DFT-PBEsol gives ordered Ti2Ni2InSb0.5As0.5 in I-4 a Debye temperature from elastic constants of 415.6 K.
DFT-PBEsol gives InGaSb2 in I-42d a Debye temperature from elastic constants of 221.2 K.
DFT-PBEsol predicts that monoclinic aluminium niobate in C2/m has a Debye temperature from elastic constants of 623.2 K.
DFT-PBEsol predicts that Al2PBi in I-42d has a Debye temperature from elastic constants of 294.4 K.
DFT-HSE06 predicts that Ti5Cu in Cmmm has a Debye temperature from elastic constants of 415.0 K.
MACE-MPA-0 (machine-learned potential) predicts that Pd3PtSi2 in I-42d has a Debye temperature from elastic constants of 288.2 K.
DFT-PBEsol predicts that CaMg5P4 in P-3m1 has a Debye temperature from elastic constants of 473.9 K.
MACE-MPA-0 (machine-learned potential) predicts that PbGe3O8 in R-3 has a Debye temperature from elastic constants of 545.7 K.
r2SCAN+rVV10 gives In2SnCl2Br2 in C2/m a Debye temperature from elastic constants of 114.2 K.
DFT-PBEsol predicts that Ca3SeC3 in P-6m2 has a Debye temperature from elastic constants of 402.8 K.
DFT (LDA) predicts that ZnAlBS4 in I-4 has a Debye temperature from elastic constants of 436.1 K.
DFT-PBEsol gives Sc2SbTe in R-3m a Debye temperature from elastic constants of 295.5 K.
DFT-r2SCAN gives MgPbSn4S6 in P2/m a Debye temperature from elastic constants of 279.5 K.
PET-MAD-S 1.6 (machine-learned potential) gives ordered ScZrSi1.5Ge0.5As2 in Fmm2 a Debye temperature from elastic constants of 310.1 K.
DFT-r2SCAN gives scandium sesquitelluride in R-3c a Debye temperature from elastic constants of 239.3 K.
BEEF-vdW predicts that Ge3Si2C in I-4m2 has a Debye temperature from elastic constants of 482.4 K.
DFT-PBEsol gives CsRbThSrS4 in P2/m a Debye temperature from elastic constants of 233.0 K.
DFT-PBEsol gives BeCd2SeTe2 in P3m1 a Debye temperature from elastic constants of 162.8 K.
DFT-PBEsol gives Mg2HgZn2Se5 in I-4m2 a Debye temperature from elastic constants of 219.3 K.
DFT-PBEsol gives In2GaP2Sb in P3m1 a Debye temperature from elastic constants of 257.7 K.
DFT-PBEsol gives Mo4Ir3Pt in Fmm2 a Debye temperature from elastic constants of 464.2 K.
DFT-PBEsol gives HfTiMo2N4 in P2/m a Debye temperature from elastic constants of 710.2 K.
DFT-PBEsol gives CsBa2TlI6 in R3 a Debye temperature from elastic constants of 69.73 K.
DFT-PBEsol gives ZrPdGeSi in Pmn21 a Debye temperature from elastic constants of 268.2 K.